PET-OMat-S (machine-learned potential) gives Sc6Co2NiPt3 (space group I4mm) a V/N of 17 Å³/atom. SevenNet-l3i5 (machine-learned potential) gives TiOs2Sn (space group Fm-3m) a V/N of 16 Å³/atom. r²SCAN gives In3Al4P4As3 (space group R3m) a V/N of 24 Å³/atom. r²SCAN predicts that In2SrBa2As2P2 (space group Cm, monoclinic) has a V/N of 29 Å³/atom.